Calculated properties

PBEsol ΔSCF on r²SCAN geometries predicts that a substitutional Zn impurity at the Ga site paired with a substitutional Sn impurity at the Ga site in GaAs (gallium(III) arsenide) (charge 0, atom: Sn with 4 As at 2.58 to 2.61 Å, part of the defect) (remark: such values missed their lab check, which had only other elements; one k-point can split like atoms by about 0.3 eV) has a core-level Sn 3d binding-energy shift (relative to Sn on Ga's site at charge +1) of -0.26 eV. RPBE-D3//r²SCAN+rVV10 gives Ta(NtBu)(NEt2)3 adsorbed on hydroxylated wurtzite ZnO(0001), with 5.6 bridging OH per nm² (coverage 0.69 per nm², intact) (remark: not checked against measurements; partly dissociated, with a bond stretched by over 18%; the slab has an unscreened polarization field; a bond of the surface opens) an adsorption energy (negative if bound) of -2.38 eV. rev-vdW-DF2 predicts that the Co_Mo+O_S complex, two substituents on neighbouring sites, in isolated free-standing monolayer 2H-MoS₂ has a most stable charge with Fermi level in mid gap of 0.00 e. r²SCAN gives Zn+Ge co-substituted rocksalt GaN (cation-site fractions: 8.33% Zn, 8.33% Ge) (stress-free, Ga₄₀Zn₄Ge₄N₄₈ SQS supercell, one configuration) (remark: not checked against measurements) a lattice constant a of 4.224 Å. optB88-vdW//rev-vdW-DF2 predicts that the reaction 3 Al(C2H5)3(g) + Ni(CH2CHCH2)2(g) → NiAl(s) + 2 Al(CH2CHCH2)(C2H5)2(g) + 5 C2H4(g) + 5/2 H2(g) (remark: this method missed its lab check, putting depositions too far uphill) has an electronic reaction energy of 2.27 eV, a reaction free energy with each gas at 1 bar (200 °C) of -1.69 eV, a reaction free energy with each gas at 1 bar (300 °C) of -2.38 eV and a reaction free energy with each gas at 1 bar (400 °C) of -3.07 eV. RPBE//rev-vdW-DF2 predicts that the reaction HfCp(NH)Cl* → Hf(NH)Cl* + (Cp)* on Hf/N-terminated HfN(100) (remark: the barrier may be too low, as DFT didn't follow the whole path; a much lower path may exist; DFT didn't follow the whole path) has an activation barrier from the adsorbed reactant of 1.56 eV. PBEsol gives an individual Ta adatom on Cu(111) at +1.5% (tensile) in-plane biaxial strain (remark: the same calculation in r2SCAN+rVV10 missed its lab check on metal adatoms) an adsorption energy from the free atom (negative if bound) of -4.619 eV. r²SCAN+rVV10 gives a free-standing (100) film of 6 cation layers cut from polar orthorhombic (Pca21) ZrO2 (polar axis c, 1×2 cell, bare, doped with 1 Be for Zr and 1 O vacancy per 51 Å² cell, dopants in the outermost cation layer) (remark: not checked against measurements) a mean change on doping in the bond vectors of cation layer 1 (counted from the face near the dopants) of 0.60 Å, a mean change on doping in the bond vectors of cation layer 2 (counted from the face near the dopants) of 0.16 Å, a mean change on doping in the bond vectors of cation layer 3 (counted from the face near the dopants) of 0.04 Å, a mean change on doping in the bond vectors of cation layer 4 (counted from the face near the dopants) of 0.01 Å, a mean change on doping in the bond vectors of cation layer 5 (counted from the face near the dopants) of 0.01 Å and a mean change on doping in the bond vectors of cation layer 6 (counted from the face near the dopants) of 0.00 Å. ωB97M-V/C-PCM//B3LYP-D4 with no outer waters and a literature proton hydration energy predicts that the dissociation of [Sn(C₂H₉N₂)(OH)(H₂O)₃]²⁺ into [Sn(C₂H₈N₂)(OH)]⁺, H⁺ and 3 H₂O in water (ligand, in any protonation state: ethylenediamine) (remark: the same calculation in ωB97M-V/SMD missed its lab check) has a pKa at 25 °C of -4.7. RPBE//r²SCAN+rVV10 predicts that the etch step Cl2(g) → Cl (on 1 Al) + Cl (on 1 O), with the surface's O-Al formed (Cl2 breaking its Cl-Cl bond) on adsorbate-free α-Al₂O₃(0001) (lateral cell area of 1.37 nm²) (remark: not checked against measurements) has an adsorption energy before reaction (negative if bound) of -0.23 eV and a reaction energy (from the separated reactants to the product) of -0.19 eV. DD-PBE0 on HSE06 geometries gives S on C's site next to Ti on Si's site in 4H-SiC (P63mc) (4H polytype, charge +1, spin 1/2, on the quasi-cubic site of C and the quasi-cubic site of Si, about Cs symmetry, nucleus: S with 3 Si at 2.17 to 2.19 Å and 1 Ti at 2.39 Å, part of the defect, 2.39 Å from the atom with the most spin) (remark: not fully relaxed; the isotropic part lacks core polarization) an isotropic ³³S hyperfine coupling a of -9.62 MHz and an axial ³³S hyperfine coupling b (A∥ = a + 2b) of 0.24 MHz. HSE06 on r²SCAN geometries predicts that the F-43m AlP host with sulfur incorporated at 1.56% of the phosphorus lattice positions (3.8×10²⁰ cm⁻³) (periodic neutral impurities, r2SCAN lattice of the undoped host, spin-orbit coupling neglected) (remark: not checked against measurements) has a Fermi level above the conduction band edge (undoped host with as many electrons in jellium) of 0.245 eV. r²SCAN on rescaled PBEsol geometries predicts that Ni (nickel) (Fm-3m, #225) (remark: not checked against measurements) has a bulk ballistic conductance per area at 300 K (along [100]) of 1.68 ×10¹⁵ S/m². r²SCAN on r²SCAN+rVV10 geometries predicts that a surface Ga atom (bonded to 3 As, and to O of the adsorbate; 0.6 Å below the adsorbate-free surface's top heavy atom) beside intact adsorbed RuO4 on bare In₀.₅Ga₀.₅As(110) surface (surface coverage 0.69 nm⁻²) (remark: the alloy is an ordered stand-in; a bond of the surface opens) has a Bader charge of Ga (ground state) of 0.87 e and a Bader charge of Ga (with the core hole, counting its charge) of 0.85 e. ωB97M-V/SMD//B3LYP-D4 predicts that the aqueous cleavage of the Si-O bond of Si(OH)2-O in the ring Si(OH)2O(SiH2O)4 (a cluster model of SiO2) by HF with HCl (3 further explicit waters, etchant at 1 mol/L, its parts already together, associative path) (remark: this method missed its lab check) has a gas-phase electronic part of the Gibbs energy barrier at 25 °C of -53.9 kJ/mol, a continuum solvation part of the Gibbs energy barrier at 25 °C of 33.1 kJ/mol, a zero-point part of the Gibbs energy barrier at 25 °C of 16.6 kJ/mol, a thermal enthalpy part of the Gibbs energy barrier at 25 °C of -1.5 kJ/mol and an entropic (-TΔS) part of the Gibbs energy barrier at 25 °C of 61.5 kJ/mol. PBEsol predicts that an interstitial Br atom in hexagonal lanthana (most stable configuration on the diffusion path) (remark: not checked against measurements) has a relaxation volume (charge -1, Fermi level at the valence band top) of 41.9 Å³ and a relaxation volume (charge -1, Fermi level at the conduction band bottom) of 41.6 Å³.